Simulation summary

Within r²SCAN, Ti$_{3}$CoPt$_{2}$Si$_{3}$ (No. 156) (ε$_{biax}$ = -1% in the (0001) plane) is found to have a mean density of states in a window of roughly ±0.2 eV centred on E$_{F}$ of 0.503 states/eV per atom, an energy relative to the unstrained structure of 2.304 meV atom⁻¹ and a mean in-plane stress (negative in compression) of -2.159 GPa.